Crystal  Symmetry  Case  Theory  Remark  Result
a-In–Ga–Zn–O with cation ratio In:Ga:Zn = 1:1:2  -  Zn atom (bonded to 5 O; 2.93 Å from the defect) at an O vacancy (charge 0; the missing O was bonded to 1 In, 1 Ga and 2 Zn; nearest metals Ga at 1.6 Å, In at 1.6 Å, Zn at 2.7 Å, Zn at 2.9 Å and Ga at 3.1 Å)  HSE06 on r2SCAN geometries  such values missed their lab check; a learned potential made the glass  ⁶⁷Zn quadrupole coupling C_Q (eQV_zz/h) 16.3 MHz
a 5-atom Bi cluster on bare InP(110)  -  unreacted with the surface  rev-vdW-DF2  the same calculation in r2SCAN+rVV10 missed its lab check; may include a change of the surface itself  heaped or upright minus flat-lying energy difference 0.08 eV
polar orthorhombic (Pca21) Hf0.5Zr0.5O2 with Ge on 3.12% of the cation sites and Ti on 3.12% of the cation sites  -  stress-free, one quasi-random Hf15Zr15GeTiO64 cell  HSE06 on r2SCAN+rVV10 geometries  not checked against measurements  computed energy gap (counting any defect levels) 4.67 eV
bromine-modified silicon (100) (starting surface: clean, p(2×2) asymmetric dimers, amount added: 8.5 atoms/nm²)  -  recoil ejection of Br from the surface, kick along the outward normal to the Br atom, which has 1 Br-Si bond to the surface and is outermost, 1.18 nm² cell at 0 K, one trajectory after a recoil of 3.668 eV, the departing fragment being the kicked atoms with any ligands that hung on them, less any that have broken away  r2SCAN molecular dynamics  -  rise of the departing fragment at a time of 356.63 fs 3.51 Å; rise of the departing fragment at a time of 436.13 fs 4.00 Å
ZnTe (F-43m) with a substitutional bromine concentration of 1.1×10²¹ cm⁻³ (6.25% of the tellurium sublattice)  -  ordered doping with neutral centers, lattice parameters constrained to undoped r2SCAN+rVV10 values, excluding spin-orbit coupling  r2SCAN meta-GGA  not checked against measurements; the sampled k-points may miss some valleys  Fermi level position above the CBM (pristine host, same electron density, compensating jellium) 0.689 eV
β-gallium sesquioxide  C2/m  interstitial Si (Si_i), defects of charge +4 at 1×10²⁰ cm⁻³, no scattering by free electrons or holes, mean over crystal directions  HSE06 (partly with r2SCAN force constants) + T-matrix and Boltzmann transport  the same calculation in r2SCAN missed its lab check on dopants that give free carriers; the defect's scattering is probably a little low; rough, as a distortion around the defect is nearly unstable  lattice thermal conductivity κL at room temperature for a boundary mean free path of 20 nm 3.85 W m-1 K-1; lattice thermal conductivity κL at room temperature for a boundary mean free path of 100 nm 5.14 W m-1 K-1; lattice thermal conductivity κL at room temperature for a boundary mean free path of 1000 nm 6.76 W m-1 K-1
one Sn atom on free-standing monolayer 1H-MoS2 with Re in place of one Mo  -  -  r2SCAN+rVV10  not checked against measurements; a trap on the path costs more to leave  penetration barrier through the sheet from the landing site 5.13 eV
α-cristobalite SiO2(101) with 4.9 single silanols per nm²  -  band of the Si-O stretch of O bonded to Hf and Si (one mode per cell) at the reacting site after the step O-H* + Hf(MeCp)2Me(OMe) → O-Hf(MeCp)2Me* + MeOH, 1.6 nm² cell  DFT (PBEsol)  not checked against measurements; the product may have lower forms  per-cell infrared absorption intensity for light polarized normal to the surface 300 km/mol
initially bare W(110), after adding 14.2 F per nm²  -  one impact of a neutral 15 eV Ar atom, incident along the normal, aimed at a point 0.1 Å from the middle of the widest gap between the top atoms, on a line that passes 1.92 Å from F 1.6 Å above the top and 1.74 Å from F 1.2 Å above the top, slab at 0 K, at the moment of the greatest force on the projectile  RPBE on r2SCAN geometries  not checked against measurements; one trajectory, not a mean  relative potential energy (reference: substrate at rest, projectile far from the surface) 11.48 eV
amorphous In-Ga-Zn oxide (In:Ga:Zn = 2:3:1)  -  O atom (bonded to 1 In and 2 Ga; to 1 In, 1 Ga and 1 Zn without the defect; 3.20 Å from the defect) at interstitial H (charge +1; as a hydroxyl; nearest metals Ga at 2.5 Å, In at 2.6 Å, Zn at 2.7 Å, In at 2.8 Å and Ga at 2.8 Å)  r2SCAN meta-GGA  such values missed their lab check; a learned potential made the glass  ¹⁷O quadrupole coupling constant (C_Q) 3.72 MHz; asymmetry parameter of the nuclear quadrupole interaction 0.84
Ru(acac)2(CO)2 adsorbed on Ru(0001) precovered with 13.2 Al per nm²  -  1.59 nm² cell, acac: acetylacetonate  RPBE//rev-vdW-DF2  the same calculation in rev-vdW-DF2 missed its lab check on clean surfaces; the surface itself rearranges; the search may have missed a lower arrangement of the layer  surface binding energy of the adsorbate, Eb (negative if bound) -0.03 eV
α-aluminum(III) oxide  R-3c  Si substitutional on Al paired with a Ca substitutional on Al (SiAl–CaAl), charge +2, spin 1, about C1 symmetry, nucleus: Al with 6 O at 1.80 to 2.20 Å, 2.2 Å from the atom with the most spin  PBEsol on HSE06 geometries  the isotropic part lacks core polarization  isotropic component of the aluminum-27 hyperfine interaction -6.85 MHz; ²⁷Al anisotropic hyperfine constant b (A∥ = a + 2b) 0.07 MHz